Task: estimate the r²SCAN+rVV10//rev-vdW-DF2 result for the reaction Mo(C6H6)(CO)3* → Mo(cyclo[CCHCHCHCHCH])(CO)3* + H* on Mo(110) precovered with 11.4 O per nm² (in-plane cell area 1.75 nm²) (remark: the same calculation in rev-vdW-DF2 missed its lab check on clean surfaces' barriers; the layer has a lower arrangement that the search missed; the layer rearranges into a higher form than its reference, and a lower one may exist).
Answer: reverse reaction barrier with respect to separately adsorbed products 1.11 eV and Ea,app (from the gas-phase reactant) -0.48 eV